Calculated properties

binary-encounter-Bethe (BEB) theory on G0W0 levels//ωB97X-D3(BJ) gives gaseous Ni(EtCp)2 (name: bis(ethylcyclopentadienyl)nickel) (remark: not checked against measurements) a total ionisation cross section σ_ion for 50 eV electrons of 37.1 Å², a total ionisation cross section σ_ion for 70 eV electrons of 39.4 Å², a total ionisation cross section σ_ion for 100 eV electrons of 38.7 Å², a total ionisation cross section σ_ion for 200 eV electrons of 31.4 Å², a total ionisation cross section σ_ion for 500 eV electrons of 18.9 Å² and a total ionisation cross section σ_ion for 1000 eV electrons of 11.6 Å².
binary-encounter-Bethe (BEB) theory on G0W0 levels//ωB97X-D3(BJ) gives gaseous RuEt(CO) (name: carbonyl(ethyl)ruthenium) (remark: not checked against measurements) a total ionisation cross section σ_ion for 50 eV electrons of 16.4 Å², a total ionisation cross section σ_ion for 70 eV electrons of 17.2 Å², a total ionisation cross section σ_ion for 100 eV electrons of 16.7 Å², a total ionisation cross section σ_ion for 200 eV electrons of 13.4 Å², a total ionisation cross section σ_ion for 500 eV electrons of 7.98 Å² and a total ionisation cross section σ_ion for 1000 eV electrons of 4.86 Å².
binary-encounter-Bethe (BEB) theory on Hartree-Fock orbitals with an ωB97M-V threshold predicts that gaseous CoCp(CO)(SMe2) (name: carbonyl(cyclopentadienyl)(dimethyl sulfide)cobalt) (remark: not checked against measurements; its ionization threshold is unsure; a ground state's spin is unsure) has a total ionisation cross section σ_ion for 50 eV electrons of 22.9 Å², a total ionisation cross section σ_ion for 70 eV electrons of 24.9 Å², a total ionisation cross section σ_ion for 100 eV electrons of 24.9 Å², a total ionisation cross section σ_ion for 200 eV electrons of 20.7 Å², a total ionisation cross section σ_ion for 500 eV electrons of 12.7 Å² and a total ionisation cross section σ_ion for 1000 eV electrons of 7.85 Å².
binary-encounter-Bethe (BEB) theory on G0W0 levels//ωB97X-D3(BJ) predicts that gaseous NiH(iPr-amd) (name: (N,N'-diisopropylacetamidinato)hydridonickel) (remark: not checked against measurements) has a total ionisation cross section σ_ion for 50 eV electrons of 27.3 Å², a total ionisation cross section σ_ion for 70 eV electrons of 29.5 Å², a total ionisation cross section σ_ion for 100 eV electrons of 29.4 Å², a total ionisation cross section σ_ion for 200 eV electrons of 24.4 Å², a total ionisation cross section σ_ion for 500 eV electrons of 14.9 Å² and a total ionisation cross section σ_ion for 1000 eV electrons of 9.24 Å².
binary-encounter-Bethe (BEB) theory on G0W0 levels//ωB97X-D3(BJ) gives gaseous V(NMe2)4 (name: tetrakis(dimethylamido)vanadium) (remark: not checked against measurements) a total ionisation cross section σ_ion for 50 eV electrons of 38.5 Å², a total ionisation cross section σ_ion for 70 eV electrons of 40.6 Å², a total ionisation cross section σ_ion for 100 eV electrons of 39.5 Å², a total ionisation cross section σ_ion for 200 eV electrons of 31.3 Å², a total ionisation cross section σ_ion for 500 eV electrons of 18.4 Å² and a total ionisation cross section σ_ion for 1000 eV electrons of 11.2 Å².
binary-encounter-Bethe (BEB) theory on G0W0 levels//ωB97X-D3(BJ) predicts that gaseous BMe2(OH2) (name: aquadimethylboron) (remark: not checked against measurements) has a total ionisation cross section σ_ion for 50 eV electrons of 11.6 Å², a total ionisation cross section σ_ion for 70 eV electrons of 12.1 Å², a total ionisation cross section σ_ion for 100 eV electrons of 11.6 Å², a total ionisation cross section σ_ion for 200 eV electrons of 9.06 Å², a total ionisation cross section σ_ion for 500 eV electrons of 5.27 Å² and a total ionisation cross section σ_ion for 1000 eV electrons of 3.18 Å².
binary-encounter-Bethe (BEB) theory on G0W0 levels//ωB97X-D3(BJ) predicts that gaseous Co(CO)(NO)(thf) (name: carbonyl(nitrosyl)(tetrahydrofuran)cobalt) (remark: not checked against measurements; spin-contaminated) has a total ionisation cross section σ_ion for 50 eV electrons of 20.7 Å², a total ionisation cross section σ_ion for 70 eV electrons of 22.7 Å², a total ionisation cross section σ_ion for 100 eV electrons of 23.1 Å², a total ionisation cross section σ_ion for 200 eV electrons of 19.7 Å², a total ionisation cross section σ_ion for 500 eV electrons of 12.4 Å² and a total ionisation cross section σ_ion for 1000 eV electrons of 7.79 Å².
binary-encounter-Bethe (BEB) theory on G0W0 levels//ωB97X-D3(BJ) predicts that gaseous OsI (name: osmium monoiodide) (remark: not checked against measurements) has a total ionisation cross section σ_ion for 50 eV electrons of 13.3 Å², a total ionisation cross section σ_ion for 70 eV electrons of 13.2 Å², a total ionisation cross section σ_ion for 100 eV electrons of 12.2 Å², a total ionisation cross section σ_ion for 200 eV electrons of 9.17 Å², a total ionisation cross section σ_ion for 500 eV electrons of 5.18 Å² and a total ionisation cross section σ_ion for 1000 eV electrons of 3.09 Å².
binary-encounter-Bethe (BEB) theory on G0W0 levels//ωB97X-D3(BJ) predicts that gaseous Nb(OMe)2 (name: dimethoxoniobium) (remark: not checked against measurements) has a total ionisation cross section σ_ion for 50 eV electrons of 15.5 Å², a total ionisation cross section σ_ion for 70 eV electrons of 16.3 Å², a total ionisation cross section σ_ion for 100 eV electrons of 15.9 Å², a total ionisation cross section σ_ion for 200 eV electrons of 12.7 Å², a total ionisation cross section σ_ion for 500 eV electrons of 7.54 Å² and a total ionisation cross section σ_ion for 1000 eV electrons of 4.59 Å².
binary-encounter-Bethe (BEB) theory on G0W0 levels//ωB97X-D3(BJ) predicts that gaseous Ru(NMe2) (name: (dimethylamido)ruthenium) (remark: not checked against measurements) has a total ionisation cross section σ_ion for 50 eV electrons of 17.4 Å², a total ionisation cross section σ_ion for 70 eV electrons of 17.9 Å², a total ionisation cross section σ_ion for 100 eV electrons of 17.2 Å², a total ionisation cross section σ_ion for 200 eV electrons of 13.5 Å², a total ionisation cross section σ_ion for 500 eV electrons of 7.92 Å² and a total ionisation cross section σ_ion for 1000 eV electrons of 4.79 Å².
binary-encounter-Bethe (BEB) theory on G0W0 levels//ωB97X-D3(BJ) predicts that gaseous Fe(CO)3(OH2) (name: aquatricarbonyliron) (remark: not checked against measurements) has a total ionisation cross section σ_ion for 50 eV electrons of 14.6 Å², a total ionisation cross section σ_ion for 70 eV electrons of 16.3 Å², a total ionisation cross section σ_ion for 100 eV electrons of 16.7 Å², a total ionisation cross section σ_ion for 200 eV electrons of 14.7 Å², a total ionisation cross section σ_ion for 500 eV electrons of 9.42 Å² and a total ionisation cross section σ_ion for 1000 eV electrons of 5.94 Å².
binary-encounter-Bethe (BEB) theory on G0W0 levels//ωB97X-D3(BJ) gives gaseous MoO(NH2) (name: amidooxomolybdenum) (remark: not checked against measurements) a total ionisation cross section σ_ion for 50 eV electrons of 9.52 Å², a total ionisation cross section σ_ion for 70 eV electrons of 10.1 Å², a total ionisation cross section σ_ion for 100 eV electrons of 9.89 Å², a total ionisation cross section σ_ion for 200 eV electrons of 8.04 Å², a total ionisation cross section σ_ion for 500 eV electrons of 4.83 Å² and a total ionisation cross section σ_ion for 1000 eV electrons of 2.96 Å².
binary-encounter-Bethe (BEB) theory on G0W0 levels//ωB97X-D3(BJ) predicts that gaseous La(SiMe3)Cl2 (name: dichloro(trimethylsilyl)lanthanum) (remark: not checked against measurements) has a total ionisation cross section σ_ion for 50 eV electrons of 25.8 Å², a total ionisation cross section σ_ion for 70 eV electrons of 26.4 Å², a total ionisation cross section σ_ion for 100 eV electrons of 25.0 Å², a total ionisation cross section σ_ion for 200 eV electrons of 19.0 Å², a total ionisation cross section σ_ion for 500 eV electrons of 10.8 Å² and a total ionisation cross section σ_ion for 1000 eV electrons of 6.43 Å².
binary-encounter-Bethe (BEB) theory on G0W0 levels//ωB97X-D3(BJ) predicts that gaseous Co(C2Me2)(CO)2(NO) (name: (2-butyne)dicarbonyl(nitrosyl)cobalt) (remark: not checked against measurements; spin-contaminated) has a total ionisation cross section σ_ion for 50 eV electrons of 20.7 Å², a total ionisation cross section σ_ion for 70 eV electrons of 22.9 Å², a total ionisation cross section σ_ion for 100 eV electrons of 23.3 Å², a total ionisation cross section σ_ion for 200 eV electrons of 20.0 Å², a total ionisation cross section σ_ion for 500 eV electrons of 12.6 Å² and a total ionisation cross section σ_ion for 1000 eV electrons of 7.87 Å².
binary-encounter-Bethe (BEB) theory on G0W0 levels//ωB97X-D3(BJ) predicts that gaseous InH2(AsH3) (name: (arsine)dihydridoindium) (remark: not checked against measurements) has a total ionisation cross section σ_ion for 50 eV electrons of 11.1 Å², a total ionisation cross section σ_ion for 70 eV electrons of 11.2 Å², a total ionisation cross section σ_ion for 100 eV electrons of 10.5 Å², a total ionisation cross section σ_ion for 200 eV electrons of 8.05 Å², a total ionisation cross section σ_ion for 500 eV electrons of 4.70 Å² and a total ionisation cross section σ_ion for 1000 eV electrons of 2.86 Å².
binary-encounter-Bethe (BEB) theory on G0W0 levels//ωB97X-D3(BJ) gives gaseous AlH(NMe3) (name: hydrido(trimethylamine)aluminium) (remark: not checked against measurements) a total ionisation cross section σ_ion for 50 eV electrons of 15.9 Å², a total ionisation cross section σ_ion for 70 eV electrons of 16.1 Å², a total ionisation cross section σ_ion for 100 eV electrons of 15.2 Å², a total ionisation cross section σ_ion for 200 eV electrons of 11.5 Å², a total ionisation cross section σ_ion for 500 eV electrons of 6.55 Å² and a total ionisation cross section σ_ion for 1000 eV electrons of 3.93 Å².
binary-encounter-Bethe (BEB) theory on G0W0 levels//ωB97X-D3(BJ) gives gaseous Co(CO)2(NO)(py) (name: dicarbonyl(nitrosyl)(pyridine)cobalt) (remark: not checked against measurements; spin-contaminated) a total ionisation cross section σ_ion for 50 eV electrons of 23.8 Å², a total ionisation cross section σ_ion for 70 eV electrons of 26.1 Å², a total ionisation cross section σ_ion for 100 eV electrons of 26.5 Å², a total ionisation cross section σ_ion for 200 eV electrons of 22.6 Å², a total ionisation cross section σ_ion for 500 eV electrons of 14.2 Å² and a total ionisation cross section σ_ion for 1000 eV electrons of 8.86 Å².
binary-encounter-Bethe (BEB) theory on G0W0 levels//ωB97X-D3(BJ) gives gaseous Hf(EtCp)(NMe2)2 (name: bis(dimethylamido)(ethylcyclopentadienyl)hafnium) (remark: not checked against measurements) a total ionisation cross section σ_ion for 50 eV electrons of 40.3 Å², a total ionisation cross section σ_ion for 70 eV electrons of 42.0 Å², a total ionisation cross section σ_ion for 100 eV electrons of 40.3 Å², a total ionisation cross section σ_ion for 200 eV electrons of 31.5 Å², a total ionisation cross section σ_ion for 500 eV electrons of 18.3 Å² and a total ionisation cross section σ_ion for 1000 eV electrons of 11.0 Å².
binary-encounter-Bethe (BEB) theory on G0W0 levels//ωB97X-D3(BJ) predicts that gaseous Cr(CO)5(OH2) (name: aquapentacarbonylchromium) (remark: not checked against measurements) has a total ionisation cross section σ_ion for 50 eV electrons of 19.7 Å², a total ionisation cross section σ_ion for 70 eV electrons of 21.9 Å², a total ionisation cross section σ_ion for 100 eV electrons of 22.4 Å², a total ionisation cross section σ_ion for 200 eV electrons of 19.3 Å², a total ionisation cross section σ_ion for 500 eV electrons of 12.1 Å² and a total ionisation cross section σ_ion for 1000 eV electrons of 7.56 Å².
binary-encounter-Bethe (BEB) theory on G0W0 levels//ωB97X-D3(BJ) gives gaseous ZrCl2(OtBu) (name: (tert-butoxo)dichlorozirconium) (remark: not checked against measurements) a total ionisation cross section σ_ion for 50 eV electrons of 23.4 Å², a total ionisation cross section σ_ion for 70 eV electrons of 24.6 Å², a total ionisation cross section σ_ion for 100 eV electrons of 23.8 Å², a total ionisation cross section σ_ion for 200 eV electrons of 18.8 Å², a total ionisation cross section σ_ion for 500 eV electrons of 11.0 Å² and a total ionisation cross section σ_ion for 1000 eV electrons of 6.62 Å².
binary-encounter-Bethe (BEB) theory on Hartree-Fock orbitals with an ωB97M-V threshold predicts that gaseous Mo(CO)5(py) (name: pentacarbonyl(pyridine)molybdenum) (remark: not checked against measurements; its ionization threshold is unsure) has a total ionisation cross section σ_ion for 50 eV electrons of 26.7 Å², a total ionisation cross section σ_ion for 70 eV electrons of 29.3 Å², a total ionisation cross section σ_ion for 100 eV electrons of 29.4 Å², a total ionisation cross section σ_ion for 200 eV electrons of 24.5 Å², a total ionisation cross section σ_ion for 500 eV electrons of 15.0 Å² and a total ionisation cross section σ_ion for 1000 eV electrons of 9.22 Å².
binary-encounter-Bethe (BEB) theory on G0W0 levels//ωB97X-D3(BJ) gives gaseous Si(NH3) (name: amminesilicon) (remark: not checked against measurements) a total ionisation cross section σ_ion for 50 eV electrons of 8.67 Å², a total ionisation cross section σ_ion for 70 eV electrons of 8.37 Å², a total ionisation cross section σ_ion for 100 eV electrons of 7.58 Å², a total ionisation cross section σ_ion for 200 eV electrons of 5.49 Å², a total ionisation cross section σ_ion for 500 eV electrons of 3.03 Å² and a total ionisation cross section σ_ion for 1000 eV electrons of 1.79 Å².
binary-encounter-Bethe (BEB) theory on Hartree-Fock orbitals with an ωB97M-V threshold gives gaseous ScF (name: scandium monofluoride) (remark: not checked against measurements; its ionization threshold is unsure; spin-contaminated) a total ionisation cross section σ_ion for 50 eV electrons of 5.87 Å², a total ionisation cross section σ_ion for 70 eV electrons of 5.85 Å² and a total ionisation cross section σ_ion for 100 eV electrons of 5.54 Å².